Simulation summary

At the PBEsol level, a Li-for-In substitution in bixbyite indium(III) oxide [Ia-3] (C2-symmetric In site, charge +1, 1 unpaired electron) shows a d_Li–O (2 nearest O) of 2.00 angstrom, a Li–O bond-stretching force constant (2 nearest O neighbours) of 1.2 eV/Å², a d(Li–O) for the 3rd–4th nearest O atoms of 2.16 angstrom, a radial force constant per pair for the 3rd to 4th shortest Li–O distances of -0.3 eV/Å², a Li–O distance (5th to 6th nearest O atoms) of 2.26 angstrom and a radial spring constant between lithium and the 5th to 6th closest oxygen atoms of 0.5 eV/Å².